Calculated properties

glassy GeSe2, reaction Ge-Se + H2S → Ge-SH + H-Se of one molecule with one Ge-Se bond, for one 2.4 Å Ge–Se bond chosen for its low-energy transition state, attacked Ge coordinated by 4 Se, leaving Se by 2 Ge, Ge–Se–Ge angle 81° by r2SCAN on r2SCAN+rVV10 geometries (remark: barely checked against measurements; a learned potential made the glass; probably about 0.2 eV too low, to judge by coupled cluster on molecules) -> saddle-point energy (isolated molecule + pristine glass taken as zero) 0.92 eV, barrier height from the molecule's lowest-energy configuration adjacent to the bond 1.07 eV
amorphous SiOC (9 at.% C, no H, modeled as Si42C10O64), reaction Si-C + HBr → Si-Br + H-C of one molecule with one Si-C bond, one 1.88 Å bond chosen for a low-energy saddle point, first shell 2 O + 2 C around the attacked Si and 4 Si around the leaving C, whose remaining bonds make angles of 87°, 109° and 139° with that bond by rev-vdW-DF2 on r2SCAN+rVV10 geometries (remark: barely checked against measurements; the glass is a bond-switching model; probably about 0.2 eV too low, to judge by coupled cluster on molecules) -> saddle-point energy (isolated molecule + pristine glass taken as zero) 1.33 eV, barrier height from the molecule's lowest-energy configuration adjacent to the bond 1.77 eV
glassy InGaZnO4, reaction Zn-O + H2 → Zn-H + H-O of one molecule with one Zn-O bond, for one 1.97 Å Zn–O bond chosen for a low-energy transition state, attacked Zn bonded to 4 O, leaving O bonded to 2 Zn and 2 In at 84°, 113° and 166° to that bond by r2SCAN on r2SCAN+rVV10 geometries (remark: barely checked against measurements; a learned potential made the glass; probably about 0.2 eV too low, to judge by coupled cluster on molecules; the search is unsure in glasses with a metal; reducing the cations instead may be far more favourable) -> saddle-point energy (isolated molecule + pristine glass taken as zero) 0.96 eV, barrier height from the molecule's lowest-energy configuration adjacent to the bond 0.68 eV
amorphous Si:H at 10 at.% H concentration (cell composition H12Si108), reaction Si-Si + CH3OH → Si-OCH3 + H-Si of one molecule with one Si-Si bond, mean value for 3 representative bonds by r2SCAN+rVV10 (remark: barely checked against measurements; a learned potential made the glass; some cells of the glass have a lower form; probably about 0.2 eV too low, to judge by coupled cluster on molecules; many such bonds gave no path; at some sites the attacked bond doesn't fully break; at some sites a higher saddle may lie on the way) -> saddle-point energy (isolated molecule + pristine glass taken as zero) 2.81 eV
a-SiOₓ (x = 1.5, Si44O66 model), reaction Si-Si + HCl → Si-Cl + H-Si of one molecule with one Si-Si bond, one 2.3 Å bond screened for low saddle-point energy, nearest neighbours 2 O plus 2 Si for the attacked Si and 3 O plus 1 Si for the leaving Si, whose remaining bonds lie 107°, 108° and 116° from this one by PBE0-D3(BJ) on r2SCAN+rVV10 geometries (remark: barely checked against measurements; the glass is a bond-switching model; other bonds change too; probably about 0.2 eV too low, to judge by coupled cluster on molecules) -> saddle-point energy (isolated molecule + pristine glass taken as zero) 0.86 eV, barrier height from the molecule's lowest-energy configuration adjacent to the bond 1.25 eV
hydroxylated monoclinic HfO2(-111) surface with terminal and bridging OH densities of 2.3 and 2.3 nm⁻², respectively, reaction W(CO)6 → W(CO)5* + CO (neutral ligand's displacement), 1.31 nm² supercell by ωB97M-V//r2SCAN+rVV10 (remark: not checked against measurements; the barrier may be largely the molecule's release from another site) -> ETS − E(separated reactants) 0.52 eV, reverse reaction barrier relative to the adsorbed product state 1.02 eV
amorphous HfSiO4, reaction Si-O + H2S → Si-SH + H-O of one molecule with one Si-O bond, at one 1.61 Å bond picked for a low transition state and for a low product, with the attacked Si bonded to 4 O, and the leaving O to 1 Si and 1 Hf at an angle of 137° to the bond by PBE0-D3(BJ) on r2SCAN+rVV10 geometries (remark: barely checked against measurements; a learned potential made the glass; other bonds change too; probably about 0.2 eV too low, to judge by coupled cluster on molecules; the search is unsure in glasses with a metal; the highest of 2 saddles; the attacked bond doesn't fully break; a higher saddle may lie on the way) -> saddle-point energy (isolated molecule + pristine glass taken as zero) 0.18 eV
a-SiCN:H with 21 at.% H (modeled as Si46N32C26H28), reaction Si-H + HBr → Si-Br + H2 of one molecule with one Si-H bond, at one 1.49 Å bond picked for a low transition state, with the attacked Si bonded to H at 1.49, N at 1.81, C at 1.94 and C at 2.13 Å, and the leaving H to 1 Si by rev-vdW-DF2 on r2SCAN+rVV10 geometries (remark: barely checked against measurements; the glass is a bond-switching model; this glass's gap and easiest reactions may be those of defects; probably about 0.2 eV too low, to judge by coupled cluster on molecules; the highest of 2 saddles) -> saddle-point energy (isolated molecule + pristine glass taken as zero) -0.10 eV, barrier height from the molecule's lowest-energy configuration adjacent to the bond 0.44 eV
amorphous Si36O75H6 cell representing SiO2 with one OH per six silicon atoms, reaction Si-O + H2S → Si-SH + H-O of one molecule with one Si-O bond, for one 1.61 Å Si–O bond selected for low product energy, attacked Si coordinated by 4 O, leaving O by 2 Si, Si–O–Si angle 141° by r2SCAN on r2SCAN+rVV10 geometries (remark: barely checked against measurements; the glass is a bond-switching model; probably about 0.2 eV too low, to judge by coupled cluster on molecules) -> saddle-point energy (isolated molecule + pristine glass taken as zero) 1.89 eV, barrier height from the molecule's lowest-energy configuration adjacent to the bond 1.87 eV
glassy Zr2Al2O7, reaction Zr-O + NH3 → Zr-NH2 + H-O of one molecule with one Zr-O bond, one representative scissile bond (2.17 Å), attacked Zr centre bound to 7 O, leaving-group O bound to 1 Al and 2 Zr at 97° and 107° to the scissile bond by PBE0-D3(BJ) on r2SCAN+rVV10 geometries (remark: barely checked against measurements; a learned potential made the glass; other bonds change too; probably about 0.2 eV too low, to judge by coupled cluster on molecules; the search is unsure in glasses with a metal; the attacked bond doesn't fully break) -> saddle-point energy (isolated molecule + pristine glass taken as zero) 3.35 eV
amorphous Al2SiO5, reaction Si-O + HCl → Si-Cl + H-O of one molecule with one Si-O bond, at one 1.57 Å bond picked for a low transition state, with the attacked Si bonded to 4 O, and the leaving O to 1 Si and 1 Al at an angle of 134° to the bond by PBE0-D3(BJ) on r2SCAN+rVV10 geometries (remark: barely checked against measurements; a learned potential made the glass; probably about 0.2 eV too low, to judge by coupled cluster on molecules; the search is unsure in glasses with a metal; the attacked bond doesn't fully break; includes a lasting rearrangement of the glass) -> saddle-point energy (isolated molecule + pristine glass taken as zero) 0.88 eV
clean Si(111) 2×2 surface with Si adatoms, reaction P(SiH3)3(g) → P(SiH3)2* + SiH3* (dissociative adsorption; P(SiH3)2 goes to the Si adatom and SiH3 to the Si rest atom) at an adatom and the nearest rest atom (bare Si and bare Si), 1.54 nm² supercell by RPBE//r2SCAN+rVV10 (remark: r2SCAN+rVV10 missed its lab check on barriers; a spin crossing wasn't calculated) -> ETS − E(separated reactants) -0.01 eV, reverse activation barrier Ea(rev) 1.44 eV
organosilicate glass (SiCOH) with one methyl group to three Si (modelled as Si30C10O55H30), reaction Si-O + CH3OH → Si-OCH3 + H-O of one molecule with one Si-O bond, mean over 3 typical bonds by PBE0-D3(BJ) on r2SCAN+rVV10 geometries (remark: barely checked against measurements; the glass is a bond-switching model; probably about 0.2 eV too low, to judge by coupled cluster on molecules) -> saddle-point energy (isolated molecule + pristine glass taken as zero) 1.57 eV, barrier height from the molecule's lowest-energy configuration adjacent to the bond 1.78 eV
SiO2 (amorphous, ordinary density, from bond switching), reaction Si-O + HBr → Si-Br + H-O of one molecule with one Si-O bond, for one representative 1.6 Å Si–O bond, attacked Si coordinated by 4 O, leaving O by 2 Si, Si–O–Si angle 147° by rev-vdW-DF2 on r2SCAN+rVV10 geometries (remark: barely checked against measurements; the glass is a bond-switching model; probably about 0.2 eV too low, to judge by coupled cluster on molecules; the highest of 3 saddles; the attacked bond doesn't fully break; a higher saddle may lie on the way) -> saddle-point energy (isolated molecule + pristine glass taken as zero) 2.08 eV, barrier height from the molecule's lowest-energy configuration adjacent to the bond 1.95 eV
BPSG (Si28B6P4O75 model, Si:B:P = 14:3:2), reaction B-O + CH3OH → B-OCH3 + H-O of one molecule with one B-O bond, single representative site, bond length 1.36 Å, bond angle 139° at the leaving O, nearest neighbors 3 O for the attacked B and 1 B and 1 Si for the leaving O by r2SCAN+rVV10 (remark: barely checked against measurements; the glass is a bond-switching model; probably about 0.2 eV too low, to judge by coupled cluster on molecules) -> saddle-point energy (isolated molecule + pristine glass taken as zero) 1.20 eV
hydrogenated amorphous silicon carbide (a-SiC:H, 42 at.% H, Si40C44H60 cell), reaction Si-C + HCl → Si-Cl + H-C of one molecule with one Si-C bond, one representative site: d(Si–C) = 1.92 Å, attacked Si neighbors 4 C, leaving C neighbors 2 H + 2 Si, ∠Si–C–X = 103°, 109°, 120° from this bond by r2SCAN on r2SCAN+rVV10 geometries (remark: barely checked against measurements; the glass is a bond-switching model; probably about 0.2 eV too low, to judge by coupled cluster on molecules) -> saddle-point energy (isolated molecule + pristine glass taken as zero) 3.12 eV, barrier height from the molecule's lowest-energy configuration adjacent to the bond 0.43 eV